First-principles data

LAK on r2SCAN geometries gives an O atom (bonded to 1 In, 1 Ga and 1 Zn; to 1 In, 1 Ga and 2 Zn without the defect; 2.56 Å from the defect) at an O vacancy (charge 0; the missing O was bonded to 1 In, 1 Ga and 1 Zn; nearest metals In at 1.6 Å, Ga at 1.7 Å, Zn at 1.8 Å, In at 3.7 Å and Zn at 4.0 Å) in amorphous InGaZnO4 of low density (4.75 g/cm³) (remark: such values missed their lab check; a learned potential made the glass; the sign means little, as η is near 1) a ¹⁷O quadrupolar coupling constant C_Q of -4.39 MHz.

r2SCAN on r2SCAN+rVV10 geometries predicts that intact adsorbed imidazole on α-cristobalite SiO<sub>2</sub>(101) slab with single (Q3) silanols at a coverage of 4.9 nm⁻² (coverage 0.61 per nm²) has a ΔE<sub>vac</sub> (adsorbate-covered minus adsorbate-free surface) of -0.17 eV.